Ru₂N(112̄0) surface (No. 166), 6.9 Å thick layer
functional: PBE
WF: 5.56 eV

Pt₂Bi₃Sb(0001) surface (No. 148), 11.9 Å thick layer
functional: r2SCAN
WF: 4.20 eV